Simulation summary

Within learned potential, on a structure that it relaxed and DFT didn't, PtCu6(0001) [R-3] is found to have a MLIP adsorption energy of H (MLIP-relaxed structure, no DFT relaxation) of -0.344 eV, an adsorption energy of CO predicted by a machine-learned interatomic potential on its own optimized structure, with no DFT optimization of -1.34 eV and a MLIP adsorption energy of H relative to that of CO (MLIP-relaxed structure, no DFT relaxation) of 1.00 eV.
MgZn3S4(100) [P-43m] (slab: large) was studied in learned potential, on a structure that it relaxed and DFT didn't, where its MLIP adsorption energy of H (MLIP-relaxed structure, no DFT relaxation) equals 1.52 eV.